DFT results

Task: estimate the PET-OMAD-S (machine-learned potential) result for ordered Sc0.5In0.5N (Pmmn, #59).
Answer: formation enthalpy -0.9 eV per atom

Task: estimate the SevenNet-0 (machine-learned potential) result for Ga4AlPSb4 (R3m).
Answer: formation enthalpy -0.2 eV per atom

Task: estimate the PET-OMAD-S (machine-learned potential) result for Au3CdZr2 (P4/mmm, #123).
Answer: formation enthalpy -0.5 eV per atom

Task: estimate the PET-MAD-S 1.6 (machine-learned potential) result for B6MgY2 (P6/mmm, #191).
Answer: formation enthalpy -0.5 eV per atom